Formula	Space group	Case	Functional	Remark	Result
OsSi	Pm-3m	free-standing 0.48 nm diameter [110] nanowire, 6 atoms per repeat, as Os3Si3, 300 K, current along the wire	PBEsol + non-self-consistent spin-orbit coupling on rescaled r2SCAN geometries	not checked against measurements; partly reconstructed from the ideal cut; very sensitive to the Fermi level	ballistic conductance for a Fermi level shift of -0.2 eV 1.26 G₀; ballistic conductance for a Fermi level shift of -0.1 eV 1.02 G₀; ballistic conductance for a Fermi level shift of +0.1 eV 2.12 G₀; ballistic conductance for a Fermi level shift of +0.2 eV 2.86 G₀
amorphous In-Ga-Zn oxide (In:Ga:Zn = 2:3:1)	-	O atom (neighbours Zn at 2.01 Å (which has 3 O), In at 2.12 Å (5 O), In at 2.15 Å (6 O), In at 2.30 Å (6 O); 2.71 Å from the defect) at an O vacancy (charge 0; the missing O was bonded to 2 In, 1 Ga and 1 Zn; nearest metals Zn at 1.6 Å, Ga at 1.7 Å, In at 2.4 Å, In at 2.6 Å and In at 3.5 Å)	DFT (r2SCAN)	such values missed their lab check; a learned potential made the glass	¹⁷O quadrupole coupling constant (C_Q) 2.50 MHz; quadrupolar asymmetry parameter η$_Q$ 0.75
reaction IrCp(CO)2* → Ir(CO)2* + (Cp)* on Ir(111) precovered with 7.4 O per nm²	-	simulation cell of 1.61 nm² in the surface plane	RPBE//rev-vdW-DF2	the barrier may be far too high, as the path may not begin at the reactant's lowest pose; DFT didn't follow the whole path	forward activation barrier from the adsorbed reactant 1.66 eV; apparent activation barrier, referenced to the gas-phase reactant 1.40 eV
gaseous Zr(vinyl)(NMe2)3	-	name: tris(dimethylamido)(vinyl)zirconium	ωB97M-V//ωB97X-D3(BJ)	not checked against measurements; the ion is at best metastable	adiabatic EA -0.13 eV; vertical detachment energy of the anion 0.39 eV